First-principles data

compound & system & method & remark & result \\
\hline
free-standing (011) slab of polar orthorhombic (Pca21) HfO$_{2}$ with 8 cation layers & polar axis c, with 2 H2O taken up on each face and 1 × (H⁺ taken off on the positive face and H⁺ added on the negative face) per 37 Å² cell & r2SCAN+rVV10 & not checked against measurements & mean bond length in cation layer 7 (counted from the polarization's positive face) 2.126 Å; mean bond length in cation layer 8 (counted from the polarization's positive face) 2.105 Å \\
vacuum-separated Hf$_{0.5}$Zr$_{0.5}$O$_{2}$ (110) slab containing 8 cation layers and constructed from the monoclinic structure (space group P21/c) & Hf and Zr in alternate planes, at +1.5% biaxial strain, bare & r2SCAN+rVV10 & not checked against measurements & mean bond length in cation layer 7 (counted from the face with the higher vacuum level) 2.137 Å; mean bond length in cation layer 8 (counted from the face with the higher vacuum level) 2.081 Å \\